Computed values

| crystal | space group | theory | remark | total magnetic moment per atom [μB/atom] |
|---|---|---|---|---|
| HfW4O12 | P-1 | r2SCAN+U | - | 0.00 |
| Ni3PtO5 | C2/m | r2SCAN+U | - | 0.00 |
| full-Heusler Mn2TiAl | - | r2SCAN | - | 1.07 |
| Y2Mg2RuIr4Zn3 | Pm | r2SCAN | the magnetic order is undecided | 0.00 |
| WMo3N6 | P6322 | r2SCAN | - | 0.00 |
| Li2BeO2 | P2 | r2SCAN | - | 0.00 |
| Ba3BiN | P63/mmc | r2SCAN+rVV10 | - | 0.00 |
| Mn2Fe2AlB4 | Immm | r2SCAN | - | 0.00 |
| LaCuO3 | R-3c | r2SCAN | - | 0.00 |
| MnIr2O5 | P42/mnm | r2SCAN+U | - | 0.39 |
| NiSe4 | P1 | r2SCAN+rVV10 | - | 0.00 |
| Sr4CaSi2 | C2/m | r2SCAN | the magnetic order is undecided | 0.02 |
| CrHf7N4 | Pm | PBEsol | - | 0.00 |
| K3OsNb2O9 | Cmcm | r2SCAN | - | 0.00 |
| Y4Fe6NiSi9 | C2 | r2SCAN | the magnetic order is undecided | 0.00 |
| LiInGe2 | P63/mmc | r2SCAN | - | 0.00 |